Calculated properties

r²SCAN gives the hexagonal Ti3O(20-21) surface (P6/mmm) a surface energy of 2.33 J/m².
r²SCAN gives Pb2Ta2O7 (C2) a shear modulus of 50 GPa and a Young's modulus of 129 GPa.
r²SCAN predicts that monoclinic Hf8N (P2/m) has a bulk modulus of 127 GPa.
r2SCAN+rVV10 predicts that the half-Heusler ScPtSb(2 1 0) surface has a surface energy of 1.69 J/m².
r²SCAN predicts that hexagonal Zn2InGaO5 (P63/mmc) has a shear modulus of 57 GPa and a Young's modulus of 153 GPa.
r2SCAN+rVV10 gives ZnBeSe2 (Pna21) a bulk modulus of 74 GPa.
r²SCAN predicts that orthorhombic BaMg5Ge3 (Pnma) has a formation energy of -0.44 eV per atom.
r²SCAN gives hcp ruthenium metal a bulk modulus of 340 GPa. In experiments on it, the bulk modulus is 320.8 GPa (hcp).
r²SCAN gives cubic TiTc2Al (Fm-3m) a density of 7.83 g/cm³, an energy above competing phases of 113 meV/atom, a cohesive energy of 5.61 eV/atom and a states at Fermi level of 1.19 per eV per atom.
r2SCAN+U gives a neutral vacancy on the Mn sublattice in monoclinic Mg35Mn4GeO40 (Cm) (Mn-rich) a formation energy of -0.32 eV.
r2SCAN+rVV10 predicts that the rhombohedral RbScTe2(10-14) surface (R-3m) has an ionization potential of 4.44 eV.
QSGW with the vertex predicts that hexagonal Mg4PoSe3 (P-6m2) has a band gap by QSGW with the vertex of 1.63 eV and a least direct gap by QSGW with the vertex of 1.63 eV.
r²SCAN predicts that the orthorhombic Sc3BO6(1 0 1) surface (Pnma) has a surface energy of 1.49 J/m².
r²SCAN predicts that a neutral Cd vacancy in Cd3Zn7Al4Se15 (Cm) (Cd-rich) has a formation energy of 0.15 eV.
HSE predicts that orthorhombic indium oxychloride (InOCl) (Pmmn) has a calculated least direct gap of 4.29 eV and a calculated band gap with spin-orbit coupling of 4.00 eV.
r2SCAN+rVV10 predicts that cubic MgCdIn4Se4S4 (F-43m) has a formation energy of -0.86 eV per atom.
r²SCAN predicts that the (201) surface of Nb4WReB4 (P4/m) has a surface energy of 3.18 J/m².
r2SCAN+U gives trigonal BaSrCa3V3O13 (P-3) a volume of 14.7 Å³ per atom.
r²SCAN gives orthorhombic RbAgCuVS4 (Ama2) a bulk modulus of 21 GPa.
r2SCAN+D4 gives monoclinic Ge3I4Br2 (C2/m) a formation energy of -0.38 eV per atom.
r2SCAN+rVV10 gives orthorhombic Cs2ZnInBi2 (Ibam) a mean surface energy of the equilibrium shape of 0.25 J/m², a share of the equilibrium shape on its main form of face of 48 %, a flatness of the equilibrium shape of 1.93, an elongation of the equilibrium shape of 1.06, a sphericity of the equilibrium shape of 0.83 and a formation energy of a 5 nm particle of -0.310 eV per atom.
r²SCAN gives triclinic SrMgB2O5 (P1) a formation energy of -2.91 eV per atom.
r2SCAN+U gives rhombohedral NiHf(BO3)2 (R-3) a bulk modulus of 174 GPa.
r2SCAN+rVV10 predicts that orthorhombic Ta3WS8 (Pma2) has a volume of 19.5 Å³ per atom.
r²SCAN gives orthorhombic CuTaS3 (Pnma) a formation energy of -0.92 eV per atom.
r²SCAN predicts that triclinic lithium iridate (Li2IrO3) (P-1) has a shear modulus of 69 GPa and a Young's modulus of 177 GPa.
r2SCAN+U+rVV10 predicts that MnScReO7 (P-3) (remark: the magnetic order is undecided) has a largest atomic moment of 2.62 μB, a magnetisation of 0.28 T and a lead of parallel spins over the best other order of 0.0 meV per magnetic atom.
r2SCAN+rVV10 predicts that trigonal aluminium phosphide (AlP) (P-3m1) has a volume of 21.1 Å³ per atom.
a learned potential, on slabs that it relaxed and DFT didn't predicts that W2O3(PO4)2 (P42/m) has a mean surface energy of the equilibrium shape, from slabs that a learned potential relaxed and DFT didn't of 0.63 J/m², a share of the equilibrium shape on its main form of face, from slabs that a learned potential relaxed and DFT didn't of 78 %, a flatness of the equilibrium shape, from slabs that a learned potential relaxed and DFT didn't of 1, an elongation of the equilibrium shape, from slabs that a learned potential relaxed and DFT didn't of 2.77 and a sphericity of the equilibrium shape, from slabs that a learned potential relaxed and DFT didn't of 0.77.
r²SCAN predicts that MgWSiO6 (P312) has a net magnetic moment of 0.00 μB per atom.
r2SCAN+rVV10 predicts that triclinic CrSn2O4(PO4)2 (P-1) has a volume of 14.0 Å³ per atom.
HSE predicts that tetragonal Zn2PdO4 (P4122) has a net magnetic moment of 0.00 μB per atom.